Computed values

| crystal | case | functional | remark | E(+4/+3) − E$_V$, with E$_V$ of amorphous InGaZn$_4$O$_7$ [eV] |
|---|---|---|---|---|
| O-site N near the a-Al$_2$O$_3$/a-InGaZn$_4$O$_7$ interface | a-InGaZn$_4$O$_7$ side, 6.4 Å from interface 1, local coordination 1 Ga + 1 In + 2 Zn | r2SCAN | one site in one model; one charge is only metastable; the glass itself may hold the carrier; includes a wider rearrangement of the stack; not converged with the cell's size; the same calculation in HSE06 missed its lab check | -0.02 |